EuCu₉Sn₄ (I4/mcm, #140); DFT-r2SCAN; computed Eg^SOC 0.00 eV
Sr₃In₂Sn₉ (Immm, #71); DFT-r2SCAN; formation energy -0.28 eV per atom
NiPdPtAl (Pmmm, #47); DFT-r2SCAN; local magnetic moment on Ni 0.66 Bohr magnetons; local magnetic moment on Pd 0.13 Bohr magnetons; local magnetic moment on Pt 0.13 Bohr magnetons
HgSnBi₂ (I4̄2d, #122); r2SCAN+rVV10; formation energy 0.14 eV per atom